Simulation summary

reaction Al(C₂H₅)₃I* → Al(C₂H₅)₂I* + C₂H₅* on Al-terminated γ-TiAl(110); rev-vdW-DF2; aluminum-carbon distance in the activated complex (bond being broken): 3.64 Å; transition-state imaginary-mode wavenumber with immobile slab atoms, sign dropped: 27 1/cm; net atomic Bader charges summed over the adsorbate in the transition state: -0.79 e; ΔZPE‡ (forward): 0.00 eV